Calculated properties

gas-phase reaction Rh(EtCp)(CO)2 + H2 → RhH(CO)2 + EtCpH
functional: ωB97M-V//PBE0-D3(BJ)
remark: not checked against measurements
heat of reaction at 298 K (ΔH, negative if exothermic): 171.5 kJ mol⁻¹
ΔG_rxn at 298 K and 1 bar: 149 kJ mol⁻¹
ΔG_rxn at 500 K and 1 bar: 133 kJ mol⁻¹
ΔG_rxn at 700 K and 1 bar: 118 kJ mol⁻¹

the gas-phase reaction SeI2 + NH3 → SeI(NH2) + HI
functional: PBE0-D3(BJ)
remark: not checked against measurements
heat of reaction at 298 K (ΔH, negative if exothermic): 66.4 kJ mol⁻¹
reaction entropy at 298 K and 1 bar: -2 J/(mol K)

gas-phase reaction SiMe3(NHEt) → SiMe3(NH2) + C2H4
functional: CCSD(T)//PBE0-D3(BJ)
remark: not checked against measurements
heat of reaction at 298 K (ΔH, negative if exothermic): 61.6 kJ mol⁻¹

the gas-phase protolysis RuF5 + N2H4 → Ru(NH2NH)F4 + HF
functional: PBE0-D3(BJ)//ωB97X-D3(BJ)
remark: the same calculation in ωB97M-V missed its lab check on transition metals' reaction enthalpies; spin-contaminated
heat of reaction ΔH at 298 K: -185.1 kJ mol⁻¹

gas-phase reaction CH3NC(CH3)NCH2 → CH3CNCH3 + CH2N
functional: optB88-vdW//PBE0-D3(BJ)
remark: not checked against measurements
ΔH_rxn at 298 K: 296.9 kJ mol⁻¹

gas-phase reaction NbBr5 → NbBr4 + Br
functional: PBE0-D3(BJ)
remark: not checked against measurements
ΔH_rxn at 298 K: 210.6 kJ mol⁻¹
reaction entropy at 298 K and 1 bar: 145 J/(mol K)

gas-phase reaction SiBr4 + HF → SiFBr3 + HBr
functional: CCSD(T)//PBE0-D3(BJ)
heat of reaction at 298 K (ΔH, negative if exothermic): -53.9 kJ mol⁻¹

gas-phase reaction MoOBr2 → MoBr2 + O
functional: RPBE//PBE0-D3(BJ)
remark: not checked against measurements
ΔH_rxn at 298 K: 672.3 kJ mol⁻¹

gas-phase reaction between WO₂Cl₂ and H₂ yielding the addition product WH(O)(OH)Cl₂
functional: CCSD(T)//ωB97X-D3(BJ)
remark: not checked against measurements
heat of reaction ΔH at 298 K: 51.6 kJ mol⁻¹

the gas-phase reaction AlH2(hmds) → AlH + SiMe3(NHSiMe3), hmds: bis(trimethylsilyl)amido
functional: ωB97M-V//PBE0-D3(BJ)
remark: not checked against measurements
heat of reaction at 298 K (ΔH, negative if exothermic): 209.4 kJ mol⁻¹
ΔG_rxn at 298 K and 1 bar: 164 kJ mol⁻¹
ΔG_rxn at 500 K and 1 bar: 132 kJ mol⁻¹
ΔG_rxn at 700 K and 1 bar: 102 kJ mol⁻¹

the gas-phase reaction CH3C(CH3)NH → CH3C(CH3)N + H
functional: rev-vdW-DF2//PBE0-D3(BJ)
remark: not checked against measurements
ΔH_rxn at 298 K: 376.8 kJ mol⁻¹

gas-phase reaction V(OMe)4 + H2O → V(OH)(OMe)3 + MeOH
functional: ωB97M(2)//PBE0-D3(BJ)
remark: not checked against measurements
heat of reaction at 298 K (ΔH, negative if exothermic): 13.6 kJ mol⁻¹

gas-phase reaction Fe(hfac)3 + H2O → Fe(OH)(hfac)2 + Hhfac, hfac: hexafluoroacetylacetonato
functional: r²SCAN-D4//PBE0-D3(BJ)
remark: not checked against measurements; a ground state's spin is unsure
heat of reaction at 298 K (ΔH, negative if exothermic): 73.7 kJ mol⁻¹

gas-phase reaction SiBr2I2 → SiBr2I + I
functional: r²SCAN+rVV10//PBE0-D3(BJ)
ΔH_rxn at 298 K: 266.0 kJ mol⁻¹

the gas-phase reaction Zn(iPr-amd)(C2H5) → Zn(iPr-amd) + C2H5, iPr-amd: N,N'-diisopropylacetamidinate
functional: RPBE//PBE0-D3(BJ)
remark: not checked against measurements
ΔH_rxn at 298 K: 242.1 kJ mol⁻¹

the gas-phase reaction CH2CHOH → CH2CHO + H
functional: rev-vdW-DF2//PBE0-D3(BJ)
remark: not checked against measurements
ΔH_rxn at 298 K: 349.6 kJ mol⁻¹

gas-phase reaction Nb(NEt2)5 + H2O → Nb(NEt2)4(OH) + HNEt2
functional: r²SCAN-D4//PBE0-D3(BJ)
remark: not checked against measurements
heat of reaction at 298 K (ΔH, negative if exothermic): -68.9 kJ mol⁻¹

gas-phase reaction CH3NHCN → CH3NCN + H
functional: PBE0-D3(BJ)
remark: not checked against measurements
ΔH_rxn at 298 K: 361.8 kJ mol⁻¹
reaction entropy at 298 K and 1 bar: 114 J/(mol K)

vapor-phase conversion of HfCl₄ and SiH₂I₂ into HfCl₃I and SiH₂ClI by exchange of ligands
functional: r²SCAN-D4//ωB97X-D3(BJ)
remark: not checked against measurements
heat of reaction ΔH at 298 K: 3.7 kJ mol⁻¹

gas-phase oxidative-addition pathway from MoCl₄ + H₂ to MoH₂Cl₄
functional: PBE0-D3(BJ)//ωB97X-D3(BJ)
remark: the same calculation in ωB97M-V missed its lab check on transition metals' reaction enthalpies
heat of reaction ΔH at 298 K: 145.0 kJ mol⁻¹

the gas-phase reaction Hf(CH3O)3Cp + Si(OH)(CH3)(OSiH3)2 → Hf(OSi(CH3)(OSiH3)2)(CH3O)2Cp + CH3OH, second reactant: a molecular model of a silanol beside a methyl; surface modeled: a low-k organosilicate
functional: PBE0-D3(BJ)//ωB97X-D3(BJ)
remark: not checked against measurements
heat of reaction ΔH at 298 K: -37.9 kJ mol⁻¹

gas-phase abstraction Ru(EtCp)(dmpd) + H → Ru(CH3C(CH2)CHC(CH2)CH2)(EtCp) + H2, dmpd: 2,4-dimethylpentadienyl
functional: ωB97M-V//ωB97X-D3(BJ)
remark: this method missed its lab check on transition metals' reaction enthalpies
heat of reaction ΔH at 298 K: -34.7 kJ mol⁻¹
Gibbs free energy of reaction at 100 °C and 1 bar: -44.0 kJ mol⁻¹
Gibbs free energy of reaction at 200 °C and 1 bar: -46.1 kJ mol⁻¹
Gibbs free energy of reaction at 300 °C and 1 bar: -48.2 kJ mol⁻¹
Gibbs free energy of reaction at 400 °C and 1 bar: -50.2 kJ mol⁻¹

gas-phase reaction Ru(EtCp)(dmpd) + H2O → Ru(dmpd)(OH) + EtCpH, dmpd: 2,4-dimethylpentadienyl
functional: CCSD(T)//PBE0-D3(BJ)
remark: not checked against measurements
heat of reaction at 298 K (ΔH, negative if exothermic): 238.9 kJ mol⁻¹

the gas-phase reaction Zn(C2H5)(hfac) → Zn + CH3CH2OC(CF3)CHC(CF3)O, hfac: hexafluoroacetylacetonate
functional: RPBE//PBE0-D3(BJ)
remark: not checked against measurements
ΔH_rxn at 298 K: 153.3 kJ mol⁻¹